{"formula": "La2Co3", "sg": "P-3m1, #164", "xc": "r²SCAN+rVV10", "net spin moment [Bohr magnetons per atom]": 1.3}
{"formula": "CrMoO4", "sg": "Cmm2, #35", "xc": "r²SCAN", "net spin moment [Bohr magnetons per atom]": 0.0}
{"formula": "Ga4NbO8", "sg": "C2/m", "xc": "r²SCAN", "net spin moment [Bohr magnetons per atom]": 0.0}
{"formula": "Sr3ScCrO6", "sg": "R-3c, #167", "xc": "r²SCAN+U", "net spin moment [Bohr magnetons per atom]": 0.0}
{"formula": "CuSeO4 (copper selenate)", "sg": "P2_1/m, #11", "xc": "r²SCAN", "net spin moment [Bohr magnetons per atom]": 0.0}
{"formula": "Gd2V2O7", "sg": "Fd-3m", "xc": "r²SCAN+U", "net spin moment [Bohr magnetons per atom]": 0.2}
{"formula": "CuCrP2Se6 (copper chromium selenophosphate)", "sg": "C2, #5", "xc": "r²SCAN+rVV10", "net spin moment [Bohr magnetons per atom]": 0.3}
{"formula": "MnMoN2", "sg": "P6_3/mmc, #194", "xc": "r²SCAN", "net spin moment [Bohr magnetons per atom]": 0.0}
{"formula": "Bi2NiF8", "sg": "C2/m, #12", "xc": "r²SCAN+U+rVV10", "net spin moment [Bohr magnetons per atom]": 0.0}
{"formula": "Ni3O4", "sg": "Fd-3m, #227", "xc": "r²SCAN", "net spin moment [Bohr magnetons per atom]": 0.0}
{"formula": "MgV2O5", "sg": "Cmcm, #63", "xc": "r²SCAN+U", "net spin moment [Bohr magnetons per atom]": 0.0}
{"formula": "Bi2FeSbO8", "sg": "Cmmm, #65", "xc": "r²SCAN+U", "net spin moment [Bohr magnetons per atom]": 0.3}